First-principles data

We ran r²SCAN on a B$_{i}$ center in quartz (silica) (space group P3$_{2}$21, no. 154) (charge +1, C1 symmetry, local vibrational mode: the 3rd highest of 3, mainly a stretch of O-B, in a phonon gap) (remark: the structure may be metastable in r2SCAN; may lie within the host's longitudinal optical band) and found that its share of the mode's kinetic energy (on the defect's B) is 0.47, its share of the mode's kinetic energy (on a nearby Si, the higher in share of 2 such) is 0.14, its share of the mode's kinetic energy (on an O 1.51 Å from the defect's B) is 0.12, its share of the mode's kinetic energy (on an O 1.30 Å from the defect's B) is 0.09, its share of the mode's kinetic energy (on a nearby Si, the lower in share of 2 such) is 0.02 and its angle of the motion from the c axis (for the defect's B) is 83 degrees.